First-principles data

With r2SCAN+rVV10, we obtain for FeTe (C2/m) a mass density of 6.82 g/cm3, an energy of cohesion of 3.78 eV atom⁻¹ and a D(E_F) of 0.634 per eV per atom. Experimentally, FeTe (P4/nmm) has a cohesive energy of 650 kJ/mol, or 3.37 eV per atom (heats of formation). Experimentally, FeTe (tetragonal, P4/nmm) has a density of 6.8 g/cm³ (298 K).
Calculations on YFeCoB2 (I-4m2) with r²SCAN yield a mass density of 6.23 g/cm3, an energy relative to competing phases of 49 meV/atom, an energy of cohesion of 5.60 eV atom⁻¹ and a D(E_F) of 0.22 per eV per atom.
With r²SCAN, we obtain for Li2Ba2Mn6P4OSe2 (I4/mmm) a mass density of 4.60 g/cm3, an energy relative to competing phases of 98 meV/atom and an energy of cohesion of 4.01 eV atom⁻¹.
With r2SCAN+rVV10, we obtain for CrSeI (I41md) a mass density of 5.52 g/cm3 and an energy of cohesion of 3.34 eV atom⁻¹.
Calculations on Mo2FeRu2Si (P-6m2) with r²SCAN yield a mass density of 9.45 g/cm3, an energy relative to competing phases of 368 meV/atom, an energy of cohesion of 5.47 eV atom⁻¹ and a D(E_F) of 0.80 per eV per atom.
Calculations on full-Heusler Fe2TiGe with r²SCAN yield a mass density of 8.18 g/cm3, an energy relative to competing phases of 95 meV/atom and an energy of cohesion of 4.76 eV atom⁻¹.
With r²SCAN, we obtain for Mo6AgC (Cm) a mass density of 9.84 g/cm3, an energy relative to competing phases of 52 meV/atom, an energy of cohesion of 5.53 eV atom⁻¹ and a D(E_F) of 0.52 per eV per atom.
Calculations on NiIn2GeO6 (P1) with r2SCAN+U yield a mass density of 6.63 g/cm3 and an energy relative to competing phases of 53 meV/atom.
With r2SCAN+U, we obtain for FeAlO3 (P2/c) a mass density of 4.66 g/cm3.
Calculations on W3Ge2 (P2_1/m) with r²SCAN yield a mass density of 12.31 g/cm3, an energy relative to competing phases of 98 meV/atom, an energy of cohesion of 6.23 eV atom⁻¹ and a D(E_F) of 0.29 per eV per atom.
With r²SCAN, we obtain for NaCdOF (P4/mmm) a mass density of 5.54 g/cm3 and an energy of cohesion of 3.49 eV atom⁻¹.
With r2SCAN+rVV10, we obtain for LiBa4GaSb4 (P2_1) a mass density of 4.99 g/cm3, an energy relative to competing phases of 41 meV/atom and an energy of cohesion of 3.55 eV atom⁻¹.